Computed values

Crystal & System & Functional & Remark & Result \\
\hline
the reaction Zr(CH3CH(CH2)CH3)I3* → ZrI3* + CH3CH(CH2)CH3* on Al-terminated D023-ZrAl3(110) & - & harmonic transition-state theory on RPBE//rev-vdW-DF2 & close to its periodic image, so may depend on the cell's size & log10 of the forward rate constant in s⁻¹ (200 °C) 8.6; log10 of the forward rate constant in s⁻¹ (300 °C) 9.4; log10 of the forward rate constant in s⁻¹ (400 °C) 9.9; log10 of the backward rate constant in s⁻¹ (300 °C, per site at unit coverages) 5.9 \\
Ru(CH$_{2}$CHCH$_{2}$)$_{2}$(ads) → Ru(CH$_{2}$CHCH$_{2}$)(CH$_{2}$CHCH)(ads) + H(ads) on the Ru(0001) surface & - & harmonic transition-state theory on rev-vdW-DF2 & this method missed its lab check on barriers & log10 of the forward rate constant in s⁻¹ (200 °C) 11.6; log10 of the forward rate constant in s⁻¹ (300 °C) 11.8; log10 of the forward rate constant in s⁻¹ (400 °C) 12.0; log10 of the backward rate constant in s⁻¹ (300 °C, per site at unit coverages) 6.0 \\
Ir(acac)3(ads) → Ir(CH$_{3}$C(O)CC(CH$_{3}$)O)(acac)2(ads) + H(ads) on Si-precovered Ir(211) (2.2 Si/nm²) & 1.82 nm² cell, acac: acetylacetonate & harmonic transition-state theory on RPBE//rev-vdW-DF2 & the barrier may be far too high, as the path may not begin at the reactant's lowest pose; may be too fast, as any rise to the separated fragments isn't counted; the reactant is unbound in this method, so this means little & log10 of the forward rate constant in s⁻¹ (200 °C) 3.2; log10 of the forward rate constant in s⁻¹ (300 °C) 5.0; log10 of the forward rate constant in s⁻¹ (400 °C) 6.2 \\
the reaction CH3CH(CH3)OH* → CH3C(CH3)OH* + H* on Rh(111) precovered with 1.9 (Cp) per nm² & 1.57 nm² cell & harmonic transition-state theory on optB88-vdW//rev-vdW-DF2 & the same calculation in rev-vdW-DF2 missed its lab check on clean surfaces' barriers; may be too fast, as any rise to the separated fragments isn't counted & log10 of the forward rate constant in s⁻¹ (200 °C) 5.4; log10 of the forward rate constant in s⁻¹ (300 °C) 6.8; log10 of the forward rate constant in s⁻¹ (400 °C) 7.7 \\
SiH$_{3}$N(CH$_{3}$)$_{2}$* splitting into N(CH$_{3}$)$_{2}$* and SiH$_{3}$* on the (112) facet of tetragonal MoSi$_{2}$, Si-terminated, with 16.9 Si per nm² preadsorbed & periodic surface cell of 1.24 square nanometres & harmonic transition-state theory on r2SCAN+rVV10//rev-vdW-DF2 & the same calculation in rev-vdW-DF2 missed its lab check on clean surfaces' barriers; the surface itself rearranges; the layer has a lower arrangement that the search missed; the layer rearranges into a lower form than its reference; may be too fast, as any rise to the separated fragments isn't counted & log10 of the forward rate constant in s⁻¹ (200 °C) 7.3; log10 of the forward rate constant in s⁻¹ (300 °C) 8.2; log10 of the forward rate constant in s⁻¹ (400 °C) 8.7 \\
Ni(CH$_{2}$CHCH$_{2}$)$_{2}$* dissociation to Ni(CH$_{2}$CHCH$_{2}$)(CH$_{2}$CHCH)* and H* on the Ni/Si-terminated NiSi(111) surface with 2.6 preadsorbed Si atoms per nm² & periodic surface cell of 1.16 square nanometres & harmonic transition-state theory on optB88-vdW//rev-vdW-DF2 & the same calculation in rev-vdW-DF2 missed its lab check on clean surfaces' barriers; the barrier may be too low, as DFT didn't follow the whole path; may be too fast, as any rise to the separated fragments isn't counted & log10 of the forward rate constant in s⁻¹ (200 °C) -0.5; log10 of the forward rate constant in s⁻¹ (300 °C) 1.9; log10 of the forward rate constant in s⁻¹ (400 °C) 3.5; log10 of the reaction probability per collision from the gas (300 °C) -0.4 \\
H abstraction from adsorbed Cu(acac)2, giving Cu(CH$_{3}$C(O)CHC(CH$_{2}$)O)(acac)* and H*, on θ-CuAl$_{2}$(001) (Al termination) bearing a CH$_{3}$CH(CH$_{2}$)CH$_{3}$ precoverage of 1.6 nm⁻² & 1.83 nm² cell, acac: acetylacetonate & harmonic transition-state theory on rev-vdW-DF2 & this method missed its lab check on clean surfaces' barriers; the surface itself rearranges; a bond is so stretched that an adsorbate may be little more than its pieces; the layer rearranges into a lower form than its reference; an adsorbed state may be short-lived; it may split as it lands; counts from the reactant's rearranged layer; may be too fast, as any rise to the separated fragments isn't counted & log10 of the forward rate constant in s⁻¹ (200 °C) 3.0; log10 of the forward rate constant in s⁻¹ (300 °C) 4.6; log10 of the forward rate constant in s⁻¹ (400 °C) 5.7 \\
reaction CpH* → (Cp)* + H* on Si-terminated HfSi(210) (axes b < c < a) & - & harmonic transition-state theory on r2SCAN+rVV10//rev-vdW-DF2 & the same calculation in rev-vdW-DF2 missed its lab check on barriers; the saddle is mainly another motion than the bond's breaking & log10 of the forward rate constant in s⁻¹ (200 °C) 8.6; log10 of the forward rate constant in s⁻¹ (300 °C) 9.4; log10 of the forward rate constant in s⁻¹ (400 °C) 10.0; log10 of the backward rate constant in s⁻¹ (300 °C, per site at unit coverages) 2.6; log10 of the reaction probability per collision from the gas (300 °C) 0.0 \\
reaction Sc(CH3C(O)CHC(CH2)O)* → Sc* + CH3C(O)CHC(CH2)O* on Sc/Si-terminated ScSi(010) (axes c < a < b) & - & harmonic transition-state theory on r2SCAN+rVV10//rev-vdW-DF2 & the same calculation in rev-vdW-DF2 missed its lab check on barriers; the saddle has no imaginary mode on a rigid slab & log10 of the forward rate constant in s⁻¹ (200 °C) -7.7; log10 of the forward rate constant in s⁻¹ (300 °C) -4.0; log10 of the forward rate constant in s⁻¹ (400 °C) -1.3; log10 of the backward rate constant in s⁻¹ (300 °C, per site at unit coverages) 9.0 \\
surface dissociation step TiCl$_{2}$* + * → TiCl* + Cl* on Si/Ti-terminated Ti$_{5}$Si$_{3}$(0001) & - & harmonic transition-state theory on optB88-vdW//rev-vdW-DF2 & the same calculation in rev-vdW-DF2 missed its lab check on barriers; the program warned about an electronic state & log10 of the forward rate constant in s⁻¹ (200 °C) 9.1; log10 of the forward rate constant in s⁻¹ (300 °C) 9.7; log10 of the forward rate constant in s⁻¹ (400 °C) 10.2; log10 of the backward rate constant in s⁻¹ (300 °C, per site at unit coverages) 6.1 \\
the reaction CH3CCHC(CH3)O* → CH3CCHCCH3* + O* on Co/Si-terminated CoSi2(110) & - & harmonic transition-state theory on rev-vdW-DF2 & this method missed its lab check on barriers & log10 of the forward rate constant in s⁻¹ (200 °C) 6.8; log10 of the forward rate constant in s⁻¹ (300 °C) 7.8; log10 of the forward rate constant in s⁻¹ (400 °C) 8.6; log10 of the backward rate constant in s⁻¹ (300 °C, per site at unit coverages) -6.0 \\
H abstraction from adsorbed Mo((CH$_{3}$)$_{3}$CN)2(N(CH$_{3}$)$_{2}$)2, giving Mo((CH$_{3}$)$_{3}$CN)2(CH$_{3}$NCH$_{2}$)(N(CH$_{3}$)$_{2}$)* and H*, on Mo(110) at a CN precoverage of 4.6 nm⁻² & periodic surface cell of 1.75 square nanometres & harmonic transition-state theory on optB88-vdW//rev-vdW-DF2 & the same calculation in rev-vdW-DF2 missed its lab check on clean surfaces' barriers; the surface itself rearranges; the layer rearranges into a higher form than its reference, and a lower one may exist & log10 of the forward rate constant in s⁻¹ (200 °C) 7.7; log10 of the forward rate constant in s⁻¹ (300 °C) 8.7; log10 of the forward rate constant in s⁻¹ (400 °C) 9.4; log10 of the reaction probability per collision from the gas (300 °C, if the layer doesn't block it) 0.0 \\
H$_{2}$O$_{2}$(ads) → OOH(ads) + H(ads) on the Ni(111) surface & - & harmonic transition-state theory on r2SCAN+rVV10//rev-vdW-DF2 & the same calculation in rev-vdW-DF2 missed its lab check on barriers; only an estimate, as no saddle converged; a reactant or product has no intact minimum; further bonds break past the saddle & log10 of the forward rate constant in s⁻¹ (200 °C) 9.3; log10 of the forward rate constant in s⁻¹ (300 °C) 9.7; log10 of the forward rate constant in s⁻¹ (400 °C) 10.1; log10 of the reaction probability per collision from the gas (300 °C) -0.1 \\
reaction Ni(acac)2* → Ni(CH3C(O)CC(CH3)O)(acac)* + H* on Al/Ni-terminated NiAl(110) precovered with 11.0 H per nm² & 1.64 nm² cell, acac: acetylacetonate & harmonic transition-state theory on rev-vdW-DF2 & this method missed its lab check on clean surfaces' barriers; may be too fast, as any rise to the separated fragments isn't counted & log10 of the forward rate constant in s⁻¹ (200 °C) -10.5; log10 of the forward rate constant in s⁻¹ (300 °C) -6.6; log10 of the forward rate constant in s⁻¹ (400 °C) -3.8; log10 of the reaction probability per collision from the gas (300 °C, if the layer doesn't block it) -10.5 \\
the reaction SiH2I2* → SiHI2* + H* on Si-terminated IrSi(011) (axes b < a < c) precovered with 8.9 Cl per nm² & 1.57 nm² cell & harmonic transition-state theory on RPBE//rev-vdW-DF2 & it may split as it lands; only an estimate, as no saddle converged; the reactant is unbound in this method, so this means little & log10 of the forward rate constant in s⁻¹ (200 °C) -12.7; log10 of the forward rate constant in s⁻¹ (300 °C) -8.5; log10 of the forward rate constant in s⁻¹ (400 °C) -5.5 \\
CH$_{3}$NH$_{2}$* dissociation into CH$_{3}$* and NH$_{2}$* on the Al/Ru-terminated RuAl(110) surface & - & harmonic transition-state theory on RPBE//rev-vdW-DF2 & - & log10 of the forward rate constant in s⁻¹ (200 °C) -10.0; log10 of the forward rate constant in s⁻¹ (300 °C) -6.0; log10 of the forward rate constant in s⁻¹ (400 °C) -3.2; log10 of the backward rate constant in s⁻¹ (300 °C, per site at unit coverages) -5.9; log10 of the reaction probability per collision from the gas (300 °C) -17.8 \\
surface reaction CH$_{3}$CH$_{2}$OH(ads) + F(ads) → CH$_{3}$CH$_{2}$O(ads) + HF(ads) on Pt(111) & - & harmonic transition-state theory on rev-vdW-DF2 & this method missed its lab check on barriers; a lower minimum lies just before the saddle & log10 of the forward rate constant in s⁻¹ (200 °C, per site at unit coverages) 13.0; log10 of the forward rate constant in s⁻¹ (300 °C, per site at unit coverages) 13.1; log10 of the forward rate constant in s⁻¹ (400 °C, per site at unit coverages) 13.1 \\
HfH(NH$_{2}$)* dissociation into HfH* and NH$_{2}$* on the Hf/N-terminated HfN(100) surface & - & harmonic transition-state theory on r2SCAN+rVV10//rev-vdW-DF2 & the same calculation in rev-vdW-DF2 missed its lab check on barriers & log10 of the forward rate constant in s⁻¹ (200 °C) -2.4; log10 of the forward rate constant in s⁻¹ (300 °C) 0.2; log10 of the forward rate constant in s⁻¹ (400 °C) 2.1; log10 of the backward rate constant in s⁻¹ (300 °C, per site at unit coverages) 11.4 \\
Ta(CH$_{3}$)$_{3}$Cl(ads) → Ta(CH$_{3}$)$_{2}$Cl(ads) + CH$_{3}$(ads) on the Al-terminated (110) surface of Al$_{3}$Ta at a C$_{2}$H$_{5}$ precoverage of 2.9 nm⁻² & periodic surface cell of 1.4 square nanometres & harmonic transition-state theory on RPBE//rev-vdW-DF2 & the saddle has no imaginary mode on a rigid slab & log10 of the forward rate constant in s⁻¹ (200 °C) 4.7; log10 of the forward rate constant in s⁻¹ (300 °C) 6.3; log10 of the forward rate constant in s⁻¹ (400 °C) 7.4; log10 of the backward rate constant in s⁻¹ (300 °C, per site at unit coverages) 3.6 \\
Al(C$_{2}$H$_{5}$)$_{3}$(ads) → Al(C$_{2}$H$_{5}$)$_{2}$(ads) + C$_{2}$H$_{5}$(ads) on the Al-terminated (110) surface of Al$_{3}$Ti at a N(CH$_{3}$)$_{2}$ precoverage of 2.9 nm⁻² & periodic surface cell of 1.4 square nanometres & harmonic transition-state theory on rev-vdW-DF2 & this method missed its lab check on clean surfaces' barriers; it may split as it lands; may be too fast, as any rise to the separated fragments isn't counted & log10 of the forward rate constant in s⁻¹ (200 °C) 7.1; log10 of the forward rate constant in s⁻¹ (300 °C) 7.8; log10 of the forward rate constant in s⁻¹ (400 °C) 8.2 \\
reaction Co(Me-amd)2* → Co(CH3NC(CH3)NCH2)(Me-amd)* + H* on Co/Si-terminated CoSi(100) precovered with 20.5 Co per nm² & 1.56 nm² cell, Me-amd: N,N'-dimethylacetamidinate & harmonic transition-state theory on optB88-vdW//rev-vdW-DF2 & the same calculation in rev-vdW-DF2 missed its lab check on clean surfaces' barriers; may be too fast, as any rise to the separated fragments isn't counted & log10 of the forward rate constant in s⁻¹ (200 °C) 4.4; log10 of the forward rate constant in s⁻¹ (300 °C) 5.8; log10 of the forward rate constant in s⁻¹ (400 °C) 6.8; log10 of the reaction probability per collision from the gas (300 °C) 0.0 \\
the reaction Al(C2H5)F2* → AlF2* + C2H5* on Al-terminated Ni2Al3(10-11) & - & harmonic transition-state theory on r2SCAN+rVV10//rev-vdW-DF2 & the same calculation in rev-vdW-DF2 missed its lab check on barriers & log10 of the forward rate constant in s⁻¹ (200 °C) 6.5; log10 of the forward rate constant in s⁻¹ (300 °C) 7.6; log10 of the forward rate constant in s⁻¹ (400 °C) 8.3; log10 of the backward rate constant in s⁻¹ (300 °C, per site at unit coverages) 10.1; log10 of the reaction probability per collision from the gas (300 °C) 0.0 \\
reaction MoH2Cp2* + H* → MoHCp2* + H2* on Si-terminated Mo5Si3(110) & - & harmonic transition-state theory on rev-vdW-DF2 & this method missed its lab check on barriers; a lower path, on which other bonds change too, may exist & log10 of the forward rate constant in s⁻¹ (200 °C, per site at unit coverages) -4.4; log10 of the forward rate constant in s⁻¹ (300 °C, per site at unit coverages) -1.3; log10 of the forward rate constant in s⁻¹ (400 °C, per site at unit coverages) 0.9; log10 of the backward rate constant in s⁻¹ (300 °C, per site at unit coverages) -3.3 \\
reaction (Cp)* → cyclo[CCHCHCHCH]* + H* on Si-terminated NiSi2(111) precovered with 5.2 CH3 per nm² & periodic surface cell of 1.15 square nanometres & harmonic transition-state theory on rev-vdW-DF2 & this method missed its lab check on clean surfaces' barriers & log10 of the forward rate constant in s⁻¹ (200 °C) 0.6; log10 of the forward rate constant in s⁻¹ (300 °C) 2.6; log10 of the forward rate constant in s⁻¹ (400 °C) 4.0; log10 of the backward rate constant in s⁻¹ (300 °C, per site at unit coverages) 2.6 \\